With r2SCAN, we obtain for the hcp Ru(0001) / about 7 Å of melt-quenched TiO / hcp Ru(0001) junction (the lowest in energy of 3 small samples, listed from the bottom up, close-packed rows parallel) (remark: a learned potential made the glass) a ⟨q_Bader⟩ of interlayer Ti of 1.76 e and a ⟨q_Bader⟩ of interlayer O of -1.29 e.
Calculations on the reaction Si-N + H2S → Si-SH + H-N of one molecule with one Si-N bond in a-SiN:H ([H] = 20 at.%, cell composition Si44N62H26) (3 typical bonds, averaged) with r2SCAN on r2SCAN+rVV10 geometries (remark: the same calculation in r2SCAN+rVV10 missed its lab check on reaction energies; the glass is a bond-switching model; many such bonds gave no path; at some sites the attacked bond doesn't fully break; at some sites it includes a lasting rearrangement of the glass) yield a Δ_rE relative to the infinitely separated molecule and glass, negative if exoergic of 2.50 eV.
Calculations on a free-standing (001) film of 8 cation layers cut from polar orthorhombic (Pca21) ZrO2 (polar axis c, 1×2 cell, with 1 × (O²⁻ added on the positive face and O²⁻ taken off on the negative face) per 53 Å² cell) with one-shot HSE06 on r2SCAN+rVV10 orbitals and geometries (remark: not checked against measurements; the k-mesh can miss a band edge) yield an ionization potential E_vac − E_VBM at the positively polarized surface of 8.11 eV, an IP on the negative side of the polarization of 8.25 eV, an electron affinity (EA) on the face with positive polarisation charge of 3.60 eV, a χ (P⁻ surface) of 3.73 eV and a calculated E_g (counting any surface states) of 4.51 eV.
With r2SCAN + T-matrix and Boltzmann transport, we obtain for interstitial Au in diamond-cubic Ge (space group Fd-3m) (charge +1, no free-carrier scattering) (remark: this method missed its lab check on dopants that give free carriers; rough, as it's largely extrapolated to long waves; rough, as an atom is too loosely held to be harmonic) a phonon thermal conductivity at 300 K and a defect density of 1 × 10²¹ cm⁻³ of 8.71 W/m-K.
With transition-state theory on optB88-vdW//r2SCAN+rVV10, we obtain for the reaction NH2* + MeSH → SMe* + NH3 (MeSH = methanethiol) on amorphous Si3N4 with 4.3 NH2 and 4.3 NH per nm² (1.16 nm² cell, gas at 10 Pa) (remark: r2SCAN+rVV10 missed its lab check on sticking probabilities; its edge-sharing tetrahedra may be unusually reactive; one patch of a glass that a learned potential made; the slab has a lower form) an activation energy of the reaction from the adsorbed state, from the local Arrhenius slope at 250 °C of 1.16 eV, a decadic logarithm of the rate coefficient in s⁻¹ for reaction out of the adsorbed state at 250 °C of 0.6, a decadic logarithm of the reverse reaction rate constant, k in s⁻¹, at 250 °C of 0.5 and a log10 of the reactive sticking probability at 250 °C of -9.8.
Calculations on an O atom (bonded to 3 In and 1 Ga; 3.80 Å from the defect) at an O vacancy (charge 0; the missing O was bonded to 3 In; nearest metals In at 1.7 Å, In at 2.0 Å, In at 2.1 Å, In at 3.7 Å and In at 3.7 Å) in amorphous indium-gallium oxide (3:1 In:Ga) with HSE06 on r2SCAN geometries (remark: such values missed their lab check; a learned potential made the glass; the structure isn't a minimum in HSE06; it may ionize in a larger cell) yield a ¹⁷O quadrupolar coupling constant C_Q of 2.78 MHz.
With r2SCAN+rVV10, we obtain for the polar Pca2₁ phase of Hf0.5Zr0.5O2 with 6.25 cat.% Ti ((111) thin film under +2% biaxial strain, one quasirandom Hf15Zr15Ti2O64 supercell) an average volume per cation of 34.03 Å^3, an average anion off-centring along the polar direction, relative to the fluorite sites of 0.245 Å and a mean of the two in-plane normal stresses (positive in tension) of 5.6 GPa.
Calculations on a Si dangling bond (backed by two Si and one O) (charge +1; 0.9 Å into the Si from the Si/SiO2 interface at the channel's lower face; nearest its centre are Si at 0.0 Å, O at 1.6 Å and Si at 2.3 Å) in a stack of La-doped HfO2/SiO2 gate stack on Si(001) with PBEsol on HSE06 geometries (remark: atoms' shifts narrowly missed their lab check; one small model of the interface) yield a defect-induced initial-state Si 2p binding-energy shift averaged over 3 atoms 3.8 Å from the defect center of 0.33 eV, a defect-induced Si 2p BE shift in the initial-state approximation (one atom, 3.9 Å from the defect center) of 0.30 eV, a defect-induced Si 2p BE shift in the initial-state approximation (one atom, 4.0 Å from the defect center) of 0.44 eV, a defect-induced initial-state Si 2p binding-energy shift for one atom 4.1 Å from the defect center (lower-valued of 2 site types at that distance) of 0.31 eV, a defect-induced Si 2p XPS binding energy shift in the initial-state approximation for the one atom of the higher-valued of 2 types located 4.1 Å from the center of the defect of 0.39 eV and a defect-induced O 1s BE shift in the initial-state approximation (one atom, 4.1 Å from the defect center) of 0.38 eV.